A neutral N vacancy defect in tetragonal Ti4VN4 [I4/m] was studied in r2SCAN meta-GGA, where its change in total cell magnetization due to one vacancy equals -0.17 μ_B.
Within r2SCAN+rVV10, a neutral Ag vacancy defect in chalcopyrite AgAlS2 is found to have a change in total cell magnetization due to one vacancy of 0.00 μ_B.
Within r2SCAN meta-GGA, a neutral Cd vacancy defect in orthorhombic Y11Pd4Cd9 [Cmmm] is found to have a change in total cell magnetization due to one vacancy of 0.00 μ_B.
A neutral O vacancy defect in monoclinic AuO [P2_1/c] was studied in r2SCAN meta-GGA, where its change in total cell magnetization due to one vacancy equals 0.00 μ_B.
A neutral Cu vacancy defect in rhombohedral LiCu3S3 [R-3] was studied in r2SCAN meta-GGA, where its change in total cell magnetization due to one vacancy equals 0.00 μ_B.
Within r2SCAN meta-GGA, a neutral O vacancy in Rb2TiSi3O9 [P63/m] is found to have a change in total cell magnetization due to one vacancy of 0.00 μ_B.
Within r2SCAN meta-GGA, a neutral N vacancy in Li3BN2 [P42/mnm] is found to have a change in total cell magnetization due to one vacancy of 1 μ_B.
A neutral Ca vacancy defect in trigonal Ca9Sn3O2 [P-3m1] was studied in r2SCAN meta-GGA, where its change in total cell magnetization due to one vacancy equals 0.05 μ_B.
A neutral O vacancy defect in monoclinic Ni2V2O7 [P2_1/c] was studied in r2SCAN+U, where its change in total cell magnetization due to one vacancy equals 2 μ_B.
A neutral O vacancy defect in tetragonal Ti2TaO6 [P4_2/mnm] was studied in r2SCAN meta-GGA, where its change in total cell magnetization due to one vacancy equals 2 μ_B.
A neutral O vacancy defect in orthorhombic ZnPt3O6 [Cmmm] was studied in r2SCAN meta-GGA, where its change in total cell magnetization due to one vacancy equals 0.00 μ_B.
Within r2SCAN+U, a neutral Ni vacancy in Cu2NiMnO4 [P2/m] is found to have a change in total cell magnetization due to one vacancy of 3.96 μ_B.
A neutral Hg vacancy defect in tetragonal HgGeSb2 [I-42d] was studied in r2SCAN+rVV10, where its change in total cell magnetization due to one vacancy equals 0.00 μ_B.
Within r2SCAN meta-GGA, a neutral N vacancy defect in monoclinic ZnAl2GeN4 [Pc] is found to have a change in total cell magnetization due to one vacancy of 1 μ_B.
A neutral Zn vacancy in CdZn7Se8 [F-43m] was studied in r2SCAN meta-GGA, where its change in total cell magnetization due to one vacancy equals 0.83 μ_B.
A neutral Y vacancy in GdYGa2O6 [Pmc21] was studied in r2SCAN meta-GGA, where its change in total cell magnetization due to one vacancy equals 1 μ_B.